Calculated properties

ωB97M-V/SMD//B3LYP-D4 run on HF2⁻-mediated Si–O bond scission in the SiO2 model cluster Si(OH)3-OSiH3 in water, microsolvated by 3 extra waters, 1 mol/L etchant, associative route (remark: this method missed its lab check) finished: Gibbs energy of the reactant complex relative to the separated reactants (25 °C) = 18.8 kJ/mol, Gibbs energy of the first transition state relative to the separated reactants (Si-F forms and H transfer, 25 °C) = 44.5 kJ/mol, Gibbs energy of the intermediate relative to the separated reactants (adduct, 25 °C) = 29.7 kJ/mol, Gibbs energy of the second transition state relative to the separated reactants (Si-O breaks and H transfer, 25 °C) = 39.1 kJ/mol, Gibbs energy of the product complex relative to the separated reactants (25 °C) = 7.1 kJ/mol
rev-vdW-DF2 run on hydroxylated (101) face of α-cristobalite SiO2 with 4.9 OH nm⁻² present as single silanols, band of the Si-O stretch of OH bonded to Si (mixed with the motion of the slab's own bonds; one mode per cell) at the reacting site after the step O-H* + RuCp2 → O-Ru(C5H5)* + CpH, simulation cell of 1.6 nm² (remark: the product may have lower forms) finished: mean length of the stretching bonds = 1.641 Å
HSE06 (partly with r2SCAN force constants) + T-matrix and Boltzmann transport run on wurtzite GaN (space group P63mc), P on Ga's site, charge +2, no free-carrier scattering, 1e20 defects/cm³ (remark: the same calculation in r2SCAN missed its lab check on dopants that give free carriers; the defect's scattering is probably a little low) finished: mean phonon-defect scattering rate from the force-constant change alone (1 THz) = 0.0092 ns⁻¹, mean phonon-defect scattering rate from the force-constant change alone (1.5 THz) = 0.055 ns⁻¹, mean phonon-defect scattering rate from the force-constant change alone (2 THz) = 0.22 ns⁻¹, mean phonon-defect scattering rate from the force-constant change alone (3 THz) = 1.8 ns⁻¹, mean phonon-defect scattering rate from the force-constant change alone (4 THz) = 12 ns⁻¹, mean phonon-defect scattering rate from the force-constant change alone (6 THz) = 65 ns⁻¹
ωB97M-V//ωB97X-D3(BJ) run on EI fragmentation pathway RuS + e⁻ → Ru⁺ + S + 2e⁻ (gas phase) (remark: not checked against measurements; unsure, as CCSD(T) disagrees; includes a large, rough spin-orbit shift; an atom's spin-orbit lowering may be too small) finished: thermochemical threshold energy at 0 K = 10.81 eV